Computed values

Formula & Case & Method & Remark & Result \\
\hline
a C dangling bond (backed by three Si) near the interface of SiO2 on 4H-SiC(11-20) & 0.9 Å into the 4H-SiC from interface 1, Fermi level at the VBM of 4H-SiC, against H2 molecules & r²SCAN & one site in one model; not checked against measurements & defect formation energy at charge 0, measured from the H-passivated configuration of the site 2.08 eV; defect formation energy at charge -1, measured from the H-passivated configuration of the site 3.57 eV \\
an N dangling bond (backed by three Ga) near the interface of Al2SiO5 on GaN(0001) & 1.2 Å into the GaN from interface 2, the N face, (000-1), of GaN against Al2SiO5, Fermi level at the VBM of GaN, against H2 molecules & HISS & one site in one model; not checked against measurements & defect formation energy at charge +1, measured from the H-passivated configuration of the site 1.26 eV; defect formation energy at charge 0, measured from the H-passivated configuration of the site 2.62 eV; defect formation energy at charge -1, measured from the H-passivated configuration of the site 4.72 eV \\
an O dangling bond (backed by one Si) near the interface of SiO2 on Si(111) (model 2) & 0.7 Å into the amorphous SiO2 from interface 2, Fermi level at the VBM of Si, against H2 molecules & HSE06 & one site in one model; not checked against measurements & defect formation energy at charge 0, measured from the H-passivated configuration of the site 2.37 eV; defect formation energy at charge -1, measured from the H-passivated configuration of the site 2.62 eV \\
near-interface Si dangling bond with two Si and one Ge back-bonds in the HfO$_{2}$/SiO$_{2}$/Si-strained Si$_{0.75}$Ge$_{0.25}$(001) stack & 0.5 Å into the Si0.75Ge0.25 from interface 1, the upper (001) face of Si0.75Ge0.25 against SiO2, Fermi level at the VBM of Si0.75Ge0.25, against H2 molecules & r²SCAN & one site in one model; not checked against measurements & defect formation energy at charge +1, measured from the H-passivated configuration of the site 1.40 eV; defect formation energy at charge 0, measured from the H-passivated configuration of the site 1.14 eV; defect formation energy at charge -1, measured from the H-passivated configuration of the site 1.48 eV \\
Si dangling bond (backed by three N) near the interface of SiO2 on Si3N4 & 6.8 Å into the amorphous Si3N4 from interface 1, Fermi level at the VBM of amorphous Si3N4, against H2 molecules & HSE06 & one site in one model; a lower state of another sort isn't counted; not checked against measurements & defect formation energy at charge -1, measured from the H-passivated configuration of the site 4.78 eV \\
Si dangling bond with two Si and one O back bonds near the interface of Si(001) with an Al$_{2}$O$_{3}$/SiO$_{2}$ stack & 0.6 Å into the Si from interface 1, the upper (001) face of Si against SiO2, Fermi level at the VBM of Si, against H2 molecules & HISS & one site in one model; not checked against measurements & defect formation energy at charge +1, measured from the H-passivated configuration of the site 1.12 eV; defect formation energy at charge 0, measured from the H-passivated configuration of the site 1.44 eV; defect formation energy at charge -1, measured from the H-passivated configuration of the site 2.92 eV \\
Al2=O• dangling bond near the a-Al$_{2}$O$_{3}$/1L MoS$_{2}$ interface & 1.2 Å into the amorphous Al2O3 from interface 1, Fermi level at the VBM of monolayer MoS2, against H2 molecules & HSE06+D3(BJ) & one site in one model; the defect moves or rebonds away from this site; includes a wider rearrangement of the stack; not converged with the cell's size; its depth differs with its charge; not checked against measurements & defect formation energy at charge +1, measured from the H-passivated configuration of the site 2.04 eV \\
Ga3≡N• dangling bond near the Si$_{3}$N$_{4}$/polar Al$_{0.25}$Ga$_{0.75}$N interfaces & 1.0 Å into the Al0.25Ga0.75N from interface 2, the N face, (000-1), of Al0.25Ga0.75N against Si3N4, Fermi level at the VBM of Al0.25Ga0.75N, against H2 molecules & HSE06 & one site in one model; not checked against measurements & defect formation energy at charge 0, measured from the H-passivated configuration of the site 2.47 eV; defect formation energy at charge -1, measured from the H-passivated configuration of the site 4.05 eV \\
Ga DB backed by three N atoms near the interface of SiO$_{2}$ with the polar faces of GaN & 0.7 Å into the GaN from interface 1, the Ga face, (0001), of GaN against SiO2, Fermi level at the VBM of GaN, against H2 molecules & HISS & one site in one model; not checked against measurements & defect formation energy at charge +1, measured from the H-passivated configuration of the site -2.28 eV; defect formation energy at charge 0, measured from the H-passivated configuration of the site 1.20 eV; defect formation energy at charge -1, measured from the H-passivated configuration of the site 5.61 eV \\